Simulation summary

With r²SCAN+rVV10, against HSE06's band edges, we obtain for a P-on-S substitution (P_S) in LuSBr [Pmmn] (remark: relaxed again to a c axis 14% shorter than its try's) an acceptor-related photoluminescence band maximum ħω_max of 1.72 eV and a classical barrier for nonradiative carrier capture of 1.19 eV. Calculations on a C-on-N substitution (C_N) in HfZrN2IBr [Pm] with r²SCAN+rVV10, against HSE06's band edges yield an acceptor-related photoluminescence band maximum ħω_max of 1.93 eV and a classical barrier for nonradiative carrier capture of 2.97 eV. Calculations on a P-on-S substitution (P_S) in Li4Zn3S5 [R3m] with the study of a defect (r²SCAN, against HSE06's band edges) yield an acceptor-related photoluminescence band maximum ħω_max of 1.66 eV and a mid-gap defect formation energy in the most favourable chemical-potential limit of 0.92 eV. With r²SCAN, against HSE06's band edges, we obtain for a Ni-on-Cu substitution (Ni_Cu) in K4Cu2Te2S [C2/c] an acceptor-related photoluminescence band maximum ħω_max of 1.77 eV and a classical barrier for nonradiative carrier capture of 1.93 eV. With the study of a defect (r²SCAN, against HSE06's band edges), we obtain for an As-on-Se substitution (As_Se) in Na4Zn3Se5 [Pnma] an acceptor-related photoluminescence band maximum ħω_max of 0.85 eV and a mid-gap defect formation energy in the most favourable chemical-potential limit of 1.01 eV. Calculations on a N-on-O substitution (N_O) in RbGaO2 [Pbca] with the study of a defect (r²SCAN, against HSE06's band edges) yield an acceptor-related photoluminescence band maximum ħω_max of 2.08 eV and a mid-gap defect formation energy in the most favourable chemical-potential limit of 2.00 eV. Calculations on a P-on-S substitution (P_S) in Li5Ba6Cu5MgGe4Si2S24 [P1] with the study of a defect (r²SCAN, against HSE06's band edges) yield an acceptor-related photoluminescence band maximum ħω_max of 1.14 eV and a mid-gap defect formation energy in the most favourable chemical-potential limit of 1.22 eV. Calculations on a N-on-O substitution (N_O) in NaW2O5(AsO4) [P2_12_12_1] with the study of a defect (r²SCAN, against HSE06's band edges) yield an acceptor-related photoluminescence band maximum ħω_max of 0.33 eV.